First-principles data

compound & symmetry & system & method & remark & result \\
\hline
tetragonal Cu$_2$AlBSe$_4$ & I-4 & Ni incorporated on the B sublattice, 1-in-4 replacement & r2SCAN & - & energy of substitution -0.1 eV \\
orthorhombic Ru$_3$Ga$_2$Al & Cmmm & (010) facet, film thickness 19.0 Å & r2SCAN+SOC & - & DOS near E$_F$ (about ±0.2 eV) 0.900 states/eV per atom \\
Al2AsBi & I-42d & (110) surface, 6.4 Å film & LDA & - & γ$_{surf}$ 0.7 J/m² \\
hexagonal ScPtNiGa & P6$_3$mc & (10-10) facet, film thickness 3.6 Å & r2SCAN & - & mean nearest-neighbour distance 2.420 Å; slab thickness d between the centres of the outermost atoms 2.106 Å; smallest interatomic separation 2.374 Å \\
In3GaTeSe3 & Pm & sheet, 2 layers & PET-OMat-S+D3(BJ) (machine-learned potential) & - & energy of cleavage 0.3 J/m² \\
tetragonal ordered Cd$_{0.875}$Zn$_{0.125}$O & P4/mmm & - & SCAN & doubtful: the average over energy may be far from the value at the Fermi level itself, and can even change the other way & DOS near E$_F$ (about ±0.4 eV) 0.164 states/eV per atom \\
Ta6WMo & I4/mmm & (100) surface, 11.4 Å film & HSE06 & - & computed energy gap 0.0 eV \\
Pd$_8$Te & - & thin film exposing the (110) face, approx. thickness 12 Å, Ni instead of the outermost Pd & HISS & doubtful: this k-mesh is coarse for a metal & electron work function 4.0 eV \\
triclinic Fe$_2$Co$_5$PtNi$_4$ & P-1 & - & MACE-MPA-0 (machine-learned potential) & - & formation energy from the elements 0.0 eV per atom \\
Na2ZnPH & P21/m & (100) surface, 12.0 Å film & HSE06 & - & computed energy gap 1.6 eV \\
TaWGeSi3 & P4mm & V substituting for W, 1 in 4 & r2SCAN+SOC & - & DOS near E$_F$ (about ±0.4 eV) 0.248 states/eV per atom \\
tetragonal Zr$_2$Co$_2$Sn & P4/mbm & - & PET-OMat-S (machine-learned potential) & - & formation energy from the elements -0.4 eV per atom \\
monoclinic Cs$_3$AgAuI & C2/c & - & PBEsol & - & alloy formation enthalpy from the C2/c parent compounds Cs$_3$Au$_2$I and Cs$_3$Ag$_2$I 0.676 meV atom⁻¹ \\
hexagonal La$_6$In$_2$Al & P-62m & (10-10) facet, film thickness 21.9 Å & PET-MAD-S 1.6 (machine-learned potential) & - & γ$_{surf}$ 0.9 J/m² \\
tetragonal TiPd$_3$ & I4/mmm & (100) facet, film thickness 3.9 Å & r2SCAN+rVV10 & - & electron work function 4.8 eV \\
hexagonal Ti$_2$CoAl$_3$ & P6$_3$/mmc & Ru incorporated on the Co sublattice, Ru doping level: 25% & SOGGA & - & DOS near E$_F$ (about ±0.4 eV) 0.970 states/eV per atom; spin polarisation near the Fermi level 2.98 %; M$_{tot}$ per cell 5.606 Bohr magnetons; largest single-site spin moment (m$_{max}$) 0.470 Bohr magnetons \\